{"compound": "the reaction Rh(acac)3* → Rh(acac)2* + acac* on Rh(111) precovered with 23.5 B per nm²", "system": "1.57 nm² cell, acac: acetylacetonate", "method": "rev-vdW-DF2", "remark": "the layer has a lower arrangement that the search missed; the surface itself rearranges; the search may have missed a lower arrangement of the layer; DFT didn't follow the whole path", "length of the breaking Rh-O bond in the transition state [Å]": 2.57, "ν‡ (magnitude of the imaginary frequency, fixed slab) [cm-1]": 69, "Q_ads^TS (Bader, net) [e]": -0.66, "zero-point energy correction to the forward activation energy [eV]": -0.07}